Calculated properties

Calculations on Y₂SiGeO₇ in P4₃, No. 78 with SevenNet-0+D3(BJ) (machine-learned potential) yield a transverse speed of sound in a polycrystal of 3.497 km/s and an elastic Debye temperature of 499.0 K.
With DFT-PBEsol, we obtain for MnPdNi₄ in P4mm, No. 99 a transverse speed of sound in a polycrystal of 2.764 km/s and an elastic Debye temperature of 407.3 K.